Simulation summary

Q: What does r2SCAN meta-GGA give for a (111) slab of L21 AlTiPd₂ (terminated by a half-occupied layer of Al, with Pd beneath)?
A: The work function is 4.65 eV.